Simulation summary

## monoclinic AgInSn$_{2}$S$_{6}$ [C2/m]
r2SCAN meta-GGA results
density: 4.65 g/cm³
energy above competing phases: 21 meV/atom
cohesive energy: 3.47 eV/atom